First-principles data

Crystal, Space group, Case, Method, Magnetic moment [μB per atom]
orthorhombic FeMgLiO3, Imm2, "+1.5% strain along [001], no Poisson relaxation", r2SCAN, 0.0
Mn2IrCo2PtAl2, P-4m2, -, WC, 1.1
tetragonal SnNiCo2, P4/mmm, -, optB86b-vdW, 0.5
cubic Ni3CrS4, P-43m, -, PBEsol+SOC, 0.1
orthorhombic AgFe2La2, Cmmm, -, PBEsol, 0.3
tetragonal Fe3YPb2O8, P4/mmm, -, HSE06, 1.1
orthorhombic FeMnGe, Pmmn, +1.6% isotropic strain within the (001) plane, HSE06, 2.0
trigonal VW2S4Se2, P3m1, ↑↓↑↓ spin stacking of (10-10) planes, rev-vdW-DF2, 0.0